DFT results

Formula	Symmetry	Case	Theory	Remark	Result
amorphous In-Ga oxide (In:Ga = 3:1)	-	O atom (bonded to 4 In at 2.08 to 2.54 Å), defect-free, quenched sample 4	r²SCAN with semicore states	such values missed their lab check; a learned potential made the glass	¹⁷O quadrupolar coupling constant C_Q -2.02 MHz
gas-phase reaction ZnCl2(NH2Me) → ZnCl2 + MeNH2	-	-	CCSD(T)//PBE0-D3(BJ)	not checked against measurements	bond dissociation enthalpy (BDE) at 298 K 101.9 kJ mol⁻¹
gaseous Ru(CO)4(NH3)	-	name: amminetetracarbonylruthenium	PBE0-D3(BJ)//ωB97X-D3(BJ)	not checked against measurements	IE_v 7.81 eV; adiabatic ionization potential 6.84 eV; vertical first electron affinity 0.56 eV; AEA (anion consists of loosely bound fragments) 1.22 eV; E(neutral) − E(anion) at the optimised anion geometry (weakly bound fragments) 2.65 eV
gas-phase dissociation GaMe2(OSiMe3)⁻ → GaMe2⁻ + OSiMe3	-	-	ωB97M-V//ωB97X-D3(BJ)	not checked against measurements	energy of dissociation at 0 K 4.01 eV
amorphous TiO$_2$ surface bearing 4.1 OH groups per nm²	-	MoCl5 adsorbed, 1.46 nm² periodic slab model	transition-state theory on r²SCAN+rVV10	not checked against measurements; includes a surface proton's move; one patch of a glass that a learned potential made	Arrhenius activation energy for molecular desorption (250 °C) 1.40 eV; lg(A/s⁻¹) for desorption of the undissociated molecule, T = 250 °C 18.3; lg(k$_{des}$/s⁻¹), molecular desorption, T = 150 °C 1.6; lg(k$_{des}$/s⁻¹), molecular desorption, T = 250 °C 4.8; lg(k$_{des}$/s⁻¹), molecular desorption, T = 350 °C 7.0; lg(k$_{des}$/s⁻¹), molecular desorption, T = 450 °C 8.5
gaseous CH3C(O)CHCO	-	N$_2$ bath gas at 100 Pa, reactant at 10 Pa	unimolecular rate theory on ωB97M-V//PBE0-D3(BJ)	this method missed its lab check on main-group rates; faster routes may be missing; the fastest channel needs a change of spin, so may be far slower; a ground state's spin is unsure	log10 of the upper-bound overall first-order rate of one-step unimolecular decomposition in s⁻¹ at 100 °C -26.1; log10 of the upper-bound overall first-order rate of one-step unimolecular decomposition in s⁻¹ at 200 °C -16.7; log10 of the upper-bound overall first-order rate of one-step unimolecular decomposition in s⁻¹ at 300 °C -10.6; log10 of the upper-bound overall first-order rate of one-step unimolecular decomposition in s⁻¹ at 400 °C -6.3; temperature giving an upper bound of 0.01 s⁻¹ on the total first-order rate constant for one-step unimolecular decomposition 550 °C
polar orthorhombic (Pca21) ZrO2 with Ce on 18.8% of the cation sites	-	stress-free, one quasi-random Zr26Ce6O64 cell	r²SCAN+rVV10	-	volume per cation site 35.35 Å³; mean polar off-site displacement of the anion sublattice from fluorite 0.239 angstrom
Hf$_{0.5}$Zr$_{0.5}$O$_2$:Ba (3.12 cat%) in the monoclinic P21/c phase with compensating V_O on 1.56% of sites	-	coherent with the (001) plane of the polar phase at +3% biaxial strain, in its own most stable orientation, one SQS supercell (Zr$_{16}$Hf$_{15}$BaO$_{63}$)	DFT (PBEsol)	not checked against measurements	shortest pseudocubic lattice parameter 5.105 angstrom; b$_{pc}$ (a$_{pc}$ ≤ b$_{pc}$ ≤ c$_{pc}$) 5.188 angstrom; length of the longest pseudocubic cell edge 5.420 angstrom
bare Mo(110)	-	surface Mo atom (bonded to H and 10 Mo, and to Si of the adsorbate; level with the adsorbate-free surface's top heavy atom; one of 3 alike) beside intact adsorbed SiH4, coverage 0.89 per nm²	RPBE ΔSCF on r²SCAN+rVV10 geometries	its lab check passed, but had no case like this; partly dissociated, with a bond stretched by over 18%; at best metastable, as a reacted form is lower	Mo 3d5/2 binding energy (referenced to the Fermi level, calibrated to one measured line) 227.66 eV; binding energy offset of the molybdenum 3d5/2 photoemission peak from the substrate's own peak -0.23 eV
amorphous InGaZnO4	-	O atom (bonded to 1 In, 1 Ga and 2 Zn; 2.84 Å from the defect) at an O vacancy holding one H (charge +1; as H on metal; the missing O was bonded to 1 In and 3 Zn; nearest metals Zn at 1.9 Å, Zn at 2.0 Å, In at 2.0 Å, Zn at 2.8 Å and Zn at 3.3 Å)	r2SCAN meta-GGA	not checked against measurements; a learned potential made the glass; includes a lasting rearrangement of the glass; without the cell's charged background, about 0.2 eV higher per unit of positive charge; with the core hole its sign may differ	initial-state contribution to the O 1s binding energy shift from the average over O atoms in the defect-free film 0.27 eV; defect-induced initial-state shift in the O 1s binding energy of the same atom 0.10 eV
reaction TiCpCl3* + SiCl3* → TiCpCl2* + SiCl4* on Si-terminated C54-TiSi2(111)	-	-	r²SCAN+rVV10//rev-vdW-DF2	this method puts whole depositions too far uphill	reaction energy with each species adsorbed separately 0.32 eV
amorphous mixed oxide of indium, gallium and zinc in the atomic proportions 5:1:3	-	O atom (bonded to 2 In, 1 Ga and 1 Zn; 2.27 Å from the defect) at interstitial H (charge +1; as a hydroxyl; nearest metals In at 2.3 Å, In at 2.5 Å, In at 2.6 Å, Ga at 2.6 Å and In at 3.2 Å)	r2SCAN meta-GGA	not checked against measurements; a learned potential made the glass; without the cell's charged background, about 0.2 eV higher per unit of positive charge; with the core hole its sign may differ	initial-state contribution to the O 1s binding energy shift from the average over O atoms in the defect-free film 0.15 eV; defect-induced initial-state shift in the O 1s binding energy of the same atom 0.13 eV
α-AlF3(01-12) at its fivefold site	-	reaction Al* + 3 F* + 2 HBr(g) → Al vacancy + AlFBr2(g) + 2 HF(g) at a top Al atom (originally bonded to 5 F), 1.92 nm² cell	r²SCAN+rVV10	this method missed its lab check on which materials etch	overall ΔE per removed atom 6.13 eV
cubic nickel disilicide	Fm$\bar{3}$m, No. 225	phosphorus in an interstitial position (P$_{\mathrm{i}}$)	DFT (PBEsol)	not checked against measurements; the real crystal may never be dilute in its defects; may not be converged with the cell's size	relative formation energy of P (most stable site = 0) under extreme Ni-rich conditions, at which a native defect forms at no energy cost 3.28 eV; relative formation energy of P (most stable site = 0) under extreme Si-rich conditions, at which a native defect forms at no energy cost 2.73 eV; relative formation energy of P (most stable site = 0) at chemical potentials midway between the two limits 2.93 eV
Si(100)-p(2×2) (clean, buckled dimers)	-	O atom (bonded to C, and to Si of the surface) of intact adsorbed CO2, θ = 0.85 nm⁻²	PBEsol ΔSCF on r²SCAN+rVV10 geometries	-	O 1s core ionization energy (relative to the vacuum level of the surface with no adsorbate, calibrated using one experimental peak) 536.58 eV
SiClF$_3$ adsorption on Ni-terminated δ-Ni$_2$Si(100), axes ordered b < a < c	-	-	r²SCAN+rVV10//rev-vdW-DF2	the same calculation in rev-vdW-DF2 missed its lab check	E$_{ad}$ (negative = bound) -0.66 eV; formation energy referenced to gas-phase HF, SiH$_4$, HCl and H$_2$ -5.63 eV